Simulation summary

- tantalum phosphide [P-6m2], +2.4% isotropic strain within the (0001) plane: DFT (LDA) mean atomic volume 16 Å^3/atom
- Cs2SnF6 [P-3m1]: PET-OMat-S (machine-learned potential) mean atomic volume 21 Å^3/atom
- GeSi7C8 [R3m]: PET-OMAD-S (machine-learned potential) mean atomic volume 11 Å^3/atom
- Pb2Zn2SSe3 [Pm]: PET-OMat-S (machine-learned potential) E_form -0.5 eV per atom
- YScIn2N4 [Cm], applied [001]–[010] shear of +3%: optB88-vdW calculated lowest direct bandgap 0.956 eV
- GeSSe [P3m1], under uniaxial strain of +1% in the [1-100] direction, other dimensions fixed: PBE+D3 lowest zone-center optical phonon frequency (negative if imaginary) 145.1 cm-1
- silicon dioxide [C2/c], ε_[100] = -2.25%, uniaxial: DFT-r2SCAN me* 0.54 m_0 [experiment: SiO2 (amorphous): electron mass 0.5 m_e (film, tunnelling effective mass, thermally grown thin oxide, Fowler-Nordheim tunnelling)]
- SiGe7 [P-43m]: DFT-PBE mean atomic volume 23 Å^3/atom
- InAlAsSb [Pmm2], +1.2% isotropic strain within the (001) plane: DFT-PBE unit-cell edge length a 4.397 Å, b 4.440 Å, lattice parameter c 6.108 Å, ρ 4.713 g/cc, mean NN distance 2.624 Å, minimum distance from As to its nearest neighbors 2.558 Å
- PdNi3Si4 [Pm]: DFT-PBE average DOS within approximately ±0.2 eV of the Fermi level 0.279 states/eV per atom
- PbGeO3 [Pm-3m]: DFT-HSE06 calculated E_gap 0.9 eV [experiment: PbGeO3 (phase not stated): optical gap 3.94 eV (powder, nanostructure, flower-like microstructures of nanorods 100-300 nm wide, optical absorption edge)]
- RbKBrI [P4/mmm]: PBE0 calculated E_gap 5.7 eV